* aqueous Ge-Si oxidation by CH3CO3H (SiGe cluster model: Ge(GeH3)(SiH3)(OH)-SiH3), stepwise oxidative pathway, 1 M etchant, 3 added explicit waters: ωB97M-V/SMD//B3LYP-D4 (remark: this method missed its lab check) intermediate Gibbs free energy w.r.t. reactants at infinite separation (unbroken bond, 25 °C) 56.1 kJ mol⁻¹, Gibbs energy of the second transition state relative to the separated reactants (Ge-O forms, Ge-Si breaks and O-O breaks, 25 °C) 69.3 kJ/mol
* aqueous cleavage of the Si-O bond of Si(OH)2-O in the ring Si(OH)2O(Si(OH)2O)2 (a cluster model of strained SiO2) by HF2⁻, 3 additional explicit water molecules, 1 M etchant, associative mechanism: ωB97M-V/C-PCM//B3LYP-D4 (remark: this method missed its lab check) ΔG of the adduct intermediate with respect to the separate reactants at 25 °C 10.3 kJ mol⁻¹
* In(OH)2(H2O)-AsH2 + H2O2 reaction in water (In–As bond oxidation, cluster model of InAs), stepwise oxidative pathway, 1 M etchant, 3 added explicit waters: DLPNO-CCSD(T)/CBS//B3LYP-D4 plus ωB97M-V/SMD solvation (remark: this method missed its lab check; includes the metal's uptake of water; the metal may hold too few waters) Gibbs energy of the intermediate relative to the separated reactants (with the bond whole and no new group other than water on the metal after the oxidant has split, 25 °C) -262.0 kJ/mol, Gibbs free energy of TS2 (In–As bond cleavage) relative to the separated reactants at 25 °C -257.2 kJ mol⁻¹
* the aqueous cleavage of the Ge-F bond of Ge(OH)3-F by H3PO4, 3 further explicit waters, etchant at 1 mol/L, associative path: r²SCAN-D4/SMD//B3LYP-D4 (remark: this method missed its lab check) ΔG of the adduct intermediate with respect to the separate reactants at 25 °C -17.7 kJ mol⁻¹
* aqueous Ti-O scission with NH3 as the etching species (Ti(OH)3-OTi(OH)3 cluster for TiO2), with 3 extra explicit water molecules and 1 M etchant, route where the new group first attaches to the metal: r²SCAN-D4/SMD//B3LYP-D4 (remark: this method missed its lab check; includes the metal's uptake of water; the metal may hold too few waters; forms with a further bridge, which can be much lower, were left out) G_rel of the intermediate after coordination of a new non-water ligand to the metal and before bond cleavage (25 °C, reference: separated reactants) 1.8 kJ mol⁻¹, Gibbs free energy of TS2 (Ti–O bond cleavage) relative to the separated reactants at 25 °C 36.6 kJ mol⁻¹
* aqueous cleavage of the Si-O bond of Si-OH at a corner of the cube Si8O12, whose other corners bear H (a cluster model of SiO2) by water (helped by H3PO4), 3 additional explicit water molecules, 1 M etchant, associative mechanism: r²SCAN-D4/SMD//B3LYP-D4 (remark: this method missed its lab check; a structure keeps a stray imaginary mode) ΔG of the adduct intermediate with respect to the separate reactants at 25 °C 59.6 kJ mol⁻¹
* cleavage of the Si–Br bond in the Si(SiH3)3–Br cluster model of halogen-etched silicon by HF2⁻ in aqueous solution, etchant at 1 mol/L, no additional explicit waters, associative path: LC-ωPBE-D3(BJ)/SMD//B3LYP-D4 (remark: this method missed its lab check; with so few waters the separated reactants lie too high, so the etchant seems too reactive) ΔG of the adduct intermediate with respect to the separate reactants at 25 °C -15.3 kJ mol⁻¹, product-complex free energy at 25 °C, referenced to the free reactants -28.8 kJ mol⁻¹
* aqueous cleavage of the Ti-N bond of Ti(NH2)3-NHTi(NH2)3 (a cluster model of a nitrogen-rich nitride of Ti) by HF with H3O⁺, via initial addition of the incoming ligand to the metal, 1 M etchant as a preformed complex, 3 added explicit waters: r²SCAN-D4/SMD//B3LYP-D4 (remark: this method missed its lab check; includes the metal's uptake of water; the metal may hold too few waters; forms with a further bridge, which can be much lower, were left out) G_rel of the intermediate after coordination of a new non-water ligand to the metal and before bond cleavage (25 °C, reference: separated reactants) -561.5 kJ mol⁻¹, Gibbs free energy of TS2 (Ti–N bond cleavage) relative to the separated reactants at 25 °C -517.9 kJ mol⁻¹
* cleavage of the Si–O bond in Si(CH3)(OH)2-OSiH3, a molecular model of low-k organosilicate glass, by aqueous H3PO4, 6 additional explicit water molecules, 1 M etchant, associative mechanism: r²SCAN-D4/SMD//B3LYP-D4 (remark: this method missed its lab check; a structure keeps a stray imaginary mode) ΔG of the adduct intermediate with respect to the separate reactants at 25 °C 66.9 kJ mol⁻¹